{"formula": "Ga4GeSb2Se", "sg": "I-42m", "xc": "r2SCAN meta-GGA", "lattice contribution to the thermal conductivity along a at 300 K (Boltzmann transport, r2SCAN functional) [W/(m K)]": 9.04, "b-axis lattice thermal conductivity at 300 K from the Boltzmann transport equation with r2SCAN [W/(m K)]": 9.04, "c-axis κ_lat at 300 K from first-principles Boltzmann transport (r²SCAN) [W/(m K)]": 8.21, "cutoff MFP giving half of the total lattice thermal conductivity at 300 K by the BTE with the r2SCAN meta-GGA [nm]": 90.2, "isotopically pure average lattice thermal conductivity at 300 K (r2SCAN, BTE) [W/(m K)]": 8.91, "four-phonon scattering fraction for heat-carrying modes at 300 K from the Boltzmann transport equation with r2SCAN [%]": 10.1}